Calculated properties

PW91 run on (110)-oriented ThSi2-type BaGe2 surface, film thickness 6.7 Å (remark: doubtful: it includes the strain energy of another functional's geometry) finished: surface energy per unit area = 0.5 J m-2
PBE run on K, (0001)-oriented slab, thickness t ≈ 8 Å finished: DOS within ~0.2 eV of EF = 0.767 states/eV per atom
SevenNet-0 (machine-learned potential) run on tetragonal Fe3CoPdNi in P4mm finished: ΔEf = 0.0 eV atom⁻¹
r²SCAN run on (001)-oriented orthorhombic SnBi surface in Cmce, film thickness 9.7 Å finished: E_vac − EF = 4.1 eV
r²SCAN+rVV10 run on monoclinic TaVMo8Ge3Si3 in C2 finished: DOS within ~0.4 eV of EF = 0.609 states/eV per atom
PBE+D3 run on rhombohedral LiAlPI in R3m, Mg substituting for Li, site fraction 1/7 finished: DOS within ~0.4 eV of EF = 0.174 states/eV per atom
WC run on orthorhombic CsRb6Na5O12 in Pmm2 finished: electron effective mass = 2.45 mₑ
PBE run on Fe3Co2Ni in P-3m1, (11-20) surface, 6.0 Å film finished: DOS within ~0.2 eV of EF = 0.783 states/eV per atom, DOS spin polarization near EF = -60.13 %, largest single-site spin moment (m_max) = 2.966 Bohr magnetons
r²SCAN run on Zr2Ti2VN5 in Imm2 (remark: doubtful: it includes the strain energy of another functional's geometry) finished: ΔEf = -1.7 eV atom⁻¹
PBEsol run on monoclinic Ta2W3Ge5Si5 in Cm finished: unit-cell parameter a = 8.098 angstrom, unit cell dimension b = 4.644 angstrom, unit-cell parameter c = 12.26 angstrom
LDA run on (11-20)-oriented rhombohedral ordered HgS0.5Te0.5 surface in R3m, film thickness 8.7 Å finished: surface energy per unit area = 0.2 J m-2
MACE-MPA-0 (machine-learned potential) run on IrCo in R-3m, (11-20) surface, 5.2 Å film finished: surface energy per unit area = 2.5 J m-2
PBE+D3(BJ) run on monoclinic ordered Hf0.8Zr0.2S2 in C2/m, atomically thin sheet, 1 monolayer finished: computed band-gap energy = 1.2 eV
MEAM (force field) run on tetragonal PtCu2 in I4/mmm (remark: doubtful: it relaxed to a cell whose proportions differ from the given one's by over 8%) finished: cell volume per atom = 13 Å^3/atom
LDA run on CaSn3Ta4O14 in R-3m finished: electron effective mass = 0.90 mₑ
PBEsol run on LaMnSi in P4/nmm finished: cell volume per atom = 20 Å^3/atom
r²SCAN run on NaAgSc2Se4 in P4/mmm finished: ΔEf = -1.4 eV atom⁻¹
HSE06 run on trigonal ordered MoS0.5Te1.5 in P3m1, neutral S-site vacancy, 24 atoms per supercell (remark: doubtful: the moment doesn't fit the electron count, so bands are partly filled on this k-mesh) finished: computed HOMO-LUMO gap = 0.000 eV, total magnetization of the cell = 0.500 Bohr magnetons, largest single-site spin moment (m_max) = 0.429 Bohr magnetons
revTPSS run on tetragonal Sr2TiSnO6 in I4/m (remark: doubtful: it includes the strain energy of another functional's geometry) finished: SrTiO3–SrSnO3 mixing energy (I4/mcm endmembers as reference) = 4.631 meV/atom
PBE run on triclinic ordered Sn0.25Ge0.25Si0.5O2 in P-1 finished: cell volume per atom = 10 Å^3/atom
PBE0 run on hexagonal Li8TiO6 in P63cm, neutral F interstitial defect, 30 atoms per supercell (remark: doubtful) finished: computed largest spacing between adjacent energy levels near the Fermi level = 4.005 eV
rev-vdW-DF2 run on monoclinic ordered Sn0.125Ge0.875Se0.625S0.375 in Pm finished: electron effective mass = 0.25 mₑ
PBE+D3(BJ) run on WMoS3Se in P3m1, P substituting for S (site 3 of 3), 8.33% P finished: unit-cell parameter a = 3.191 angstrom, unit-cell parameter c = 12.06 angstrom, average nearest-neighbor distance at the 3-coordinate dopant site = 2.427 angstrom, volumetric strain based on volume per atom = -0.929 %
PBEsol run on (100)-oriented orthorhombic Fe2CoNi surface in Pmma, film thickness 3.5 Å finished: E_vac − EF = 4.7 eV